First-principles data

A neutral Sn interstitial in Pt9Sn2Sb (P4/mmm) (24-atom cell) was studied in r2SCAN+SOC, where its DOS within ~0.4 eV of E<sub>F</sub> equals 0.531 states/eV per atom.

Within vdW-DF2, monoclinic Y<sub>4</sub>Pt<sub>6</sub>ZnPdCd<sub>4</sub> (Cm, No. 8) is found to have a DOS within ~0.4 eV of E<sub>F</sub> of 0.425 states/eV per atom.

Within r2SCAN, the neutral F vacancy (VF) (site 2 of 3) in monoclinic KFeAgF<sub>6</sub> (C2, No. 5) (27-atom supercell) (remark: doubtful) is found to have a calculated largest E<sub>g</sub> near the Fermi energy of 1.283 eV.

Within LDA, BaS3 (Aea2) is found to have an E<sub>f</sub> of -1.21 eV per atom.

The (100) surface of tetragonal CaPtCuGa<sub>2</sub> (I-4m2, No. 119) (8.2 Å thick film) was studied in BEEF-vdW (remark: doubtful: it includes the strain energy of another functional's geometry), where its surface energy per unit area equals 0.86 J m⁻².

monoclinic Ag<sub>4</sub>Al<sub>7</sub> (C2/m, No. 12) was studied in SevenNet-l3i5 (machine-learned potential), where its bulk modulus equals 83 GPa.

orthorhombic HfNbTi<sub>2</sub>O<sub>8</sub> (Cmmm, No. 65) was studied in PBEsol, where its polycrystalline longitudinal elastic wave velocity v<sub>l</sub> equals 7.660 km s⁻¹, its transverse sound velocity v<sub>t</sub> of the polycrystalline aggregate equals 4.058 km s⁻¹ and its Debye temperature (elastic) equals 603.0 K.

rhombohedral Cd<sub>2</sub>Zn<sub>5</sub>S<sub>5</sub>Se<sub>2</sub> (R3m, No. 160) was studied in HSE06, where its calculated largest E<sub>g</sub> near the Fermi energy equals 2.433 eV and its calculated E<sub>gap</sub> (HOMO-LUMO) equals 2.433 eV.

A P-for-Se substitution (P<sub>Se</sub>) in 1T-VSe<sub>2</sub> (1-in-18 replacement) was studied in r2SCAN+D3(BJ)-ATM, where its DOS within ~0.4 eV of E<sub>F</sub> equals 0.509 states/eV per atom, its spin polarization around the Fermi energy equals 67.62 %, its total spin moment m<sub>s</sub> of the cell equals 8.906 μ_B and its largest atomic spin magnetic moment equals 1.286 μ_B.

Within PBEsol+SOC, monoclinic FeCr<sub>2</sub>Se<sub>4</sub> (C2/m, No. 12) is found to have a magnetization M of 0.85 Bohr magnetons per atom.

monoclinic Cu<sub>4</sub>Zn<sub>2</sub>SiGeS<sub>8</sub> (C2, No. 5) was studied in PBEsol, where its E<sub>f</sub> equals -0.54 eV per atom.

Within SevenNet-0 (machine-learned potential), the neutral Sr vacancy (VSr) (site 3 of 4) in tetragonal Sr<sub>3</sub>Mg<sub>2</sub> (P4/mmm, No. 123) (magnesium-rich, 40 atoms/cell) is found to have a defect formation energy of 0.98 eV.